{"formula": "TiTaRu2", "sg": "Fm-3m", "xc": "PW91", "mean Fermi velocity [10⁵ m/s]": 3.534}
{"formula": "NiAlF5", "sg": "C2/m", "case": "biaxially strained by +1.6% in the (001) plane", "xc": "PBEsol", "volume [Å³/atom]": 11.6}
{"formula": "half-Heusler TiPtGe", "case": "[001] axis strained by +2.4%, remaining dimensions unchanged", "xc": "PET-OMAD-S (machine-learned potential)", "remark": "without LO-TO splitting", "highest zone-center phonon [cm-1]": 235}
{"formula": "Ti2Cr2AlN3", "sg": "P6_3mc", "case": "biaxially strained by -1.5% in the (0001) plane", "xc": "optB88-vdW", "density of states within about 0.4 eV of the Fermi level [states/eV per atom]": 0.501}
{"formula": "NaVSe2", "sg": "R-3m", "xc": "PBE", "formation energy [eV/atom]": -0.86}
{"formula": "CuCdZn4O6", "sg": "Cm", "xc": "SevenNet-l3i5 (machine-learned potential)", "volume [Å³/atom]": 13.0}
{"formula": "FeZnSSe", "sg": "Cm", "case": "biaxially strained by +1.6% in the (001) plane", "xc": "CHGNet 0.3.0 (machine-learned potential)", "remark": "doubtful", "energy relative to the unstrained cell [meV/atom]": 1.398, "mean in-plane stress, positive in tension [GPa]": 0.858}
{"formula": "WTiV2O8", "sg": "Pm", "case": "strained +5.4% in shear between [010] and [001]", "xc": "RPBE", "magnetic moment [μB/atom]": 0.27}
{"formula": "disilicon dinitride oxide", "sg": "Imm2", "xc": "r2SCAN", "electron effective mass [m_e]": 0.48}
{"formula": "Li3Zn2Bi2", "sg": "C2/m", "xc": "PBEsol", "volume [Å³/atom]": 19.7}
{"formula": "Ba4VMo2O12", "sg": "C2/m", "xc": "r2SCAN", "largest spin moment on one atom [μB]": 0.980}
{"formula": "LaMnRuSi2", "sg": "I-4m2", "case": "-1.5% strain applied along the [100] axis", "xc": "LDA", "density of states within about 0.2 eV of the Fermi level [states/eV per atom]": 0.693, "spin polarisation near the Fermi level [%]": -23.68, "largest spin moment on one atom [μB]": 2.279}
{"formula": "CdHgSTe", "sg": "R3m", "xc": "MACE-MPA-0 (machine-learned potential)", "elastic constant C44 [GPa]": 11.30, "Poisson's ratio (Hill average)": 0.343, "longitudinal speed of sound in a polycrystal [km/s]": 2.991, "transverse speed of sound in a polycrystal [km/s]": 1.461, "elastic Debye temperature [K]": 154.1}
{"formula": "RbMn4VO7", "sg": "Cmc2_1", "xc": "r2SCAN", "largest spin moment on one atom [μB]": 4.360}
{"formula": "Heusler MgPd2In", "xc": "PBEsol", "volume [Å³/atom]": 16.6}
{"formula": "In3GaP3Sb", "sg": "Pmm2", "xc": "WC", "formation energy [eV/atom]": -0.15}